Formula, Space group, System, Functional, Remark, "Near-Fermi-level density of states (DOS, window half-width ≈ 0.4 eV) [states/eV per atom]"
copper gallium disulfide, "Pmn2₁, No. 31", "Br atom occupying a S lattice site (next to 1 Cu and 3 Ga), 1 of 16 replaced", PBE+D3(BJ), doubtful, 0.137